Ir (No. 225), free-standing 2.22 nm thick (111) film, 10 atomic layers, 300 K, current along [10-1] | PBEsol on rescaled r²SCAN geometries (remark: not checked against measurements) | ballistic conductance normalised to width: 51.8 G₀/nm | specific ballistic conductance G<sub>b</sub>/A: 1.81 ×10¹⁵ S/m² | area-normalized ballistic conductance relative to bulk: 0.887 | conductivity relative to bulk at the same constant relaxation time: 0.728
Rh (No. 225), free-standing 0.67 nm thick (110) film, 5 atomic layers, with 9.8 H atoms/nm² adsorbed in an ordered layer on the top face, 300 K, current along [001] | RPBE on rescaled r²SCAN geometries (remark: not checked against measurements; functionals differ widely on its moments) | Sharvin conductance per unit width with E<sub>F</sub> shifted by -0.2 eV: 9.41 G₀/nm | Sharvin conductance per unit width with E<sub>F</sub> shifted by -0.1 eV: 8.80 G₀/nm | Sharvin conductance per unit width with E<sub>F</sub> shifted by +0.1 eV: 12.1 G₀/nm | Sharvin conductance per unit width with E<sub>F</sub> shifted by +0.2 eV: 12.5 G₀/nm